[DFT-HSE06] 4H-SiC (space group P63mc), oxygen interstitial defect paired with fluorine on the carbon site, 4H polytype, charge 0, spin 1/2, on the quasi-cubic site of C, about Cs symmetry, nucleus: F with 2 Si at 1.77 Å, part of the defect, 1.77 Å from the atom with the most spin (remark: probably depends on the cell's size; in a test radical the isotropic part was over 25% off the all-electron value): smallest-magnitude ¹⁹F HFC tensor principal component = 543 MHz, middle-magnitude ¹⁹F HFC tensor principal component = 564 MHz, largest-magnitude principal value of the ¹⁹F hyperfine tensor = 586 MHz, core-electron contribution A1c to the ¹⁹F Fermi contact term = 12.6 MHz
[DFT-HSE06] monoclinic HfO2, fluorine on the oxygen site paired with carbon on the oxygen site, charge 0, spin 1/2, on the O site with 4 Hf at a mean 2.20 Å and the O site with 3 Hf at a mean 2.08 Å, about C1 symmetry, nucleus: F with 3 Hf at 2.10 to 2.34 Å, part of the defect, 2.63 Å from the atom with the most spin (remark: this charge is never the stable one; in a test radical the isotropic part was over 25% off the all-electron value): smallest-magnitude ¹⁹F HFC tensor principal component = 2.83 MHz, middle-magnitude ¹⁹F HFC tensor principal component = -10.7 MHz, largest-magnitude principal value of the ¹⁹F hyperfine tensor = -14.5 MHz, core-electron contribution A1c to the ¹⁹F Fermi contact term = -1.16 MHz